Computed values

DFT-r2SCAN run on As1 Cs1 Rb2 in Fm-3m finished: formation energy = -0.40 eV/atom